LAK on r2SCAN geometries run on amorphous InGaZnO4, In atom (bonded to 6 O; 3.07 Å from the defect) at interstitial H (charge -1; as a hydroxyl; nearest metals Ga at 2.5 Å, In at 2.6 Å, Zn at 2.8 Å, Zn at 2.9 Å and In at 3.1 Å) (remark: such values missed their lab check, which had only other elements; a learned potential made the glass; it may ionize in a larger cell; metals trap two of the electrons, and in HSE06 such forms are almost never as stable as charge +1) finished: quadrupole coupling C_Q of ¹¹⁵In = 108 MHz